Calculated properties

Crystal & Symmetry & Method & C p partial density of states at the Fermi level [per eV per atom of any kind] \\
\hline
hexagonal MgReC$_{2}$ & No. 194 & r2SCAN & 0.345 \\
trigonal YTa$_{2}$C$_{3}$ & No. 164 & r2SCAN & 0.081 \\